O vacancy with added NH near the interface of amorphous Al2O3 on bixbyite In2O3(001), 0.0 Å into the bixbyite In2O3 from interface 1 by TASK (remark: one site in one model; one charge is only metastable; the glass itself may hold the carrier; the same calculation in HSE06 missed its lab check) → E(+2/+1) − EV in bixbyite In2O3 -0.53 eV, E(+2/0) − EV in bixbyite In2O3 -0.33 eV, E(+1/0) − EV in bixbyite In2O3 -0.14 eV